DFT results

| Crystal | System | Functional | Remark | C_Q (e²qQ/h) of ¹⁷O [MHz] |
|---|---|---|---|---|
| amorphous InGaZnO4 (a-InGaZnO4) | O atom (bonded to 2 In, 1 Ga and 1 Zn; 3.13 Å from the defect) at an O vacancy (charge 0; the missing O was bonded to 3 In and 1 Ga; nearest metals In at 1.7 Å, In at 2.2 Å, Ga at 2.2 Å, In at 2.3 Å and Ga at 3.5 Å) | LAK on r²SCAN geometries | such values missed their lab check; a learned potential made the glass; it may ionize in a larger cell | 1.12 |